DFT results

At the r2SCAN meta-GGA level, a substitutional strontium impurity at the potassium site in a sheet of Br4KOOs (1/4 substitution) shows an electronic density of states near the Fermi level (within about 0.4 eV) of 0.551 states/eV per atom, a spin polarization near the Fermi level of -6.75 % and a maximum spin magnetic moment on a single atom of 0.129 Bohr magnetons.

At the MS1 level, magnesium tin nitride (I-42d, tetragonal) shows a directionally averaged hole effective mass (harmonic mean) of 0.399 m_0.

At the HSE06 hybrid DFT level, a neutral native zinc interstitial in As3CdCsZn3 (Pmm2, orthorhombic) (32-atom supercell) shows a calculated highest occupied to lowest unoccupied eigenvalue gap of 0.000 eV.

According to r²SCAN+rVV10, a neutral copper interstitial in manganese disulphide (Pm, monoclinic) (24-atom simulation cell, Mn-rich chemical potentials) (remark: doubtful: it includes the strain energy of another functional's geometry) has an energy of formation of -0.2 eV.

At the optB88-vdW level, a neutral vacant sulfur site in a sheet of HfS2Se4Sn2 (27-atom supercell) (remark: doubtful) shows an ionization energy of 6.0 eV.

At the PET-OMat-S (machine-learned potential) level, a (101) slab of Pt5Ta4Zn (P4/mmm, tetragonal) (5.6 Å thick) shows a surface energy γ of 2.2 J m-2.

According to HISS, a (010) slab of Cu2HfS3 (P2_1/m, monoclinic) (7.3 Å thick) has a calculated band gap of 2.6 eV.

According to r2SCAN meta-GGA, a (10-10) slab of Mg6Sr2Zn3 (P-62m, hexagonal) (22.1 Å thick) has a vacuum work function of 3.2 eV.

According to r2SCAN meta-GGA, the (100) surface of CoPtCu2 (I4/mmm) (5.5 Å film) has a magnetic moment per atom of 0.6 μB per atom.

At the WC level, Al4Ga2PdY (P4/mmm, tetragonal) shows an electronic density of states near the Fermi level (within about 0.4 eV) of 0.220 states/eV per atom.

At the DFT-LDA level, Ca3Sn10Sr3 (C2, monoclinic) (remark: doubtful: it includes the strain energy of another functional's geometry) shows a formation enthalpy of -0.6 eV per atom.

According to TM, a (010) slab of NTaV2 (C2/m, monoclinic) (4.4 Å thick) has a calculated band gap of 0.0 eV.